Computed values

According to r2SCAN meta-GGA, tetragonal TiCoCu (space group I4mm, No. 107) ((001) biaxial strain, ε = +0.8%) has a net moment of 0.23 μB/atom. According to OFR2, tetragonal MnNi7 (space group I4/mmm, No. 139) has a net moment of 0.98 μB/atom. At the HSE06 hybrid DFT level, trigonal Cr2PdTe6 (space group P-31m, No. 162) (uniaxial strain ε = +0.5% along [11-20]) shows a net moment of 0.57 μB/atom. According to HSE06 hybrid DFT, tetragonal Sr3NiN2O (space group P4/mmm, No. 123) ((001) biaxial strain, ε = +0.75%) has a net moment of 0.00 μB/atom. According to DFT (PBEsol), La2TbAg (space group Imm2) (remark: not the ground state) has a net moment of 1.54 μB/atom. At the DFT (PBEsol) level, orthorhombic Cr5Ru3 (space group Cmmm, No. 65) shows a net moment of 0.01 μB/atom. According to DFT (PBEsol), orthorhombic Mn4Fe3Al (space group Immm, No. 71) (remark: doubtful) has a net moment of 0.87 μB/atom. At the N12-SX level, trigonal MnSnCl6 (space group P312, No. 149) (remark: not the ground state) shows a net moment of 0.62 μB/atom. According to PBEsol+U, orthorhombic VWO4 (space group Pmc2_1, No. 26) has a net moment of 0.34 μB/atom. According to r2SCAN meta-GGA, cubic CrAg3S4 (space group P-43m, No. 215) has a net moment of 0.15 μB/atom. According to DFT (PBEsol), RbCeS2 (space group R-3m) (+6.75% shear strain between [11-20] and [0001]) has a net moment of 0.25 μB/atom. According to PBEsol+U+SOC, tetragonal Mg2GdAg (space group I4/mmm, No. 139) (P = 3 GPa) has a net moment of 0.00 μB/atom. At the HSE06 hybrid DFT level, orthorhombic ZrCrSb (space group Pnma, No. 62) (uniaxial strain ε = +0.8% along [010]) shows a net moment of 0.00 μB/atom. According to r2SCAN meta-GGA, WV3O8 (space group Cmmm) (-2% biaxial strain in the (001) plane) has a net moment of 0.42 μB/atom. According to DFT (PBEsol), rhombohedral Fe5Co2Pt (space group R3m, No. 160) ((0001)-plane biaxial strain: +4.5%, cell clamped out of plane) has a net moment of 2.22 μB/atom. At the DFT (PBEsol) level, orthorhombic Mn3NP (space group Cmcm, No. 63) (ferromagnetic order) shows a net moment of 1.10 μB/atom. According to TM, Heusler TiCo2Al (space group Fm-3m, No. 225) has a net moment of 0.25 μB/atom. Experimentally, it has a saturation moment per atom of 0.175 μB (L2_1). According to DFT (PBEsol), trigonal AgCo4Ni3 (space group P3m1, No. 156) has a net moment of 1.04 μB/atom. At the DFT (PBEsol) level, rhombohedral Zr4Ir2Co (space group R-3m, No. 166) ((0001) biaxial strain, ε = +1%) shows a net moment of 0.14 μB/atom. At the TPSSh level, monoclinic MnBr2 (space group C2/m, No. 12) shows a net moment of 0.00 μB/atom. According to HSE06 hybrid DFT, hexagonal Ba3Mn2O3S4 (space group P6_3, No. 173) (constrained to the Ba3V2O3S4 lattice) has a net moment of 0.50 μB/atom. At the DFT-LDA level, FePt4Ni2Pd (space group Pm) shows a net moment of 0.74 μB/atom. At the r2SCAN meta-GGA level, orthorhombic CsCoZrF7 (space group Cmcm, No. 63) shows a net moment of 0.30 μB/atom. According to DFT (PBEsol), tetragonal CaMnAsH (space group P4/nmm, No. 129) has a net moment of 0.41 μB/atom. At the HISS level, orthorhombic ordered EuMg0.5Zn0.5Al3 (space group C222, No. 21) shows a net moment of 1.41 μB/atom. According to r2SCAN+rVV10, NiTeMoO6 (space group P21212) (remark: not the ground state) has a net moment of 0.22 μB/atom. According to HSE06 hybrid DFT, Rb2MnH4 (space group I4/mmm) (on the lattice of Rb2MgH4) has a net moment of 0.71 μB/atom. According to rVV10, trigonal MnRe2O8 (space group P-3m1, No. 164) ((0001)-plane biaxial strain: +1.5%, cell clamped out of plane) (remark: not the ground state) has a net moment of 0.45 μB/atom. According to DFT-LDA, tetragonal Mg2Pt9Ir (space group P4/mmm, No. 123) (remark: doubtful) has a net moment of 0.00 μB/atom. According to DFT (PBEsol), ε-Co3N has a net moment of 0.62 μB/atom. At the DFT (PBEsol) level, tetragonal CrCu3 (space group I4/mmm, No. 139) (remark: not the ground state) shows a net moment of 0.95 μB/atom. At the HISS level, tetragonal Sm2CrMoO8 (space group I-4m2, No. 119) ([001] axis strained by +4.5%, remaining dimensions unchanged) shows a net moment of 1.00 μB/atom.